r²SCAN predicts that Co4ScZr [F-43m, #216] has an electronic DOS at the Fermi energy of 0.82 per eV per atom.
r²SCAN gives Hf2N3Ti [Immm, #71] an electronic DOS at the Fermi energy of 0.28 per eV per atom.